| Crystal | Space group | Case | Method | Remark | Result |
|---|---|---|---|---|---|
| tetragonal Sn4PbSe5 | No. 139 | - | PET-OMat-S (machine-learned potential) | - | cell volume per atom 28 Å^3/atom |
| hexagonal SnMo3(0001) slab | No. 194 | 4.7-Å-thick slab | PW91 | - | electron work function 4.9 eV |
| monoclinic NbAl5C6 | No. 12 | - | PBE | - | cell volume per atom 10 Å^3/atom |
| marcasite iron ditelluride(001) slab | - | 3.9-Å-thick slab | PBE | doubtful | avg. NN distance r_NN 2.413 angstrom; film thickness (nucleus to nucleus) 2.569 angstrom; minimum distance between any two atoms 2.413 angstrom |
| tetragonal PbSnO2 | No. 129 | - | PBE | - | theoretical largest eigenvalue gap in the neighborhood of the Fermi level 0.613 eV; theoretical E_gap (HOMO-LUMO) 0.613 eV |
| chalcopyrite copper indium diselenide(110) slab | No. 122 | 8.3-Å-thick slab | PBE+D3(BJ) | doubtful: it includes the strain energy of another functional's geometry | surface energy 0.6 J/m^2 |
| TaNbRu2 | P4/mmm | W substituting for Ta, under -0.8% of biaxial strain in the (001) plane, 12.5% W | vdW-DF-C09 | - | average DOS within approximately ±0.4 eV of the Fermi level 0.854 states/eV per atom |
| C | Fd-3m | (110) surface, 5.0 Å film, hydrogen-capped | revPBE+D3(BJ) | - | ionization potential 3.4 eV |
| monoclinic WNbS4 | No. 12 | - | r2SCAN+rVV10 | - | cell volume per atom 19 Å^3/atom |
| orthorhombic SnCu2Ag(100) slab | No. 31 | 8.9-Å-thick slab | revPBE | - | electron work function 4.3 eV |
| trigonal ordered Ga0.5Al0.5As0.5Sb0.5(11-20) slab | No. 156 | 8.3-Å-thick slab | HSE06 | - | EA 3.8 eV |
| monoclinic SnVS4 | No. 12 | - | PBE+D3(BJ) | - | magnetization M 0.1 μ_B/atom |
| monoclinic BaSeS(010) slab | No. 9 | 9.8-Å-thick slab | HSE06@PBE | - | theoretical direct band gap 2.186 eV |
| trigonal Ir2Co(0001) slab | No. 164 | 12.7-Å-thick slab | RPBE | - | average DOS within approximately ±0.2 eV of the Fermi level 1.284 states/eV per atom; degree of spin polarisation around E_F -14.71 %; largest atomic spin magnetic moment 1.630 μB |
| tetragonal Al2NiNb | No. 119 | - | r2SCAN | - | average DOS within approximately ±0.4 eV of the Fermi level 0.787 states/eV per atom |
| tetragonal lanthanum oxychloride(100) slab | No. 129 | 4.1-Å-thick slab | SevenNet-l3i5+D3(BJ) (machine-learned potential) | - | surface energy 0.6 J/m^2 |